Calculated properties

r²SCAN predicts that Y on B's site in zinc-blende BP in F-43m (charge +2, Y relaxed off the site) (remark: rough, as its electronic state depends on the k-points; rough, as an atom is too loosely held to be harmonic; sensitive to a small gap between the defect's levels; its structure depends on the supercell's size) has an Y self-force constant along the softest principal axis of 6.2 eV/Å², an on-site IFC of Y (intermediate axis) of 15.4 eV/Å² and a largest eigenvalue of the on-site force-constant matrix of Y of 27.9 eV/Å².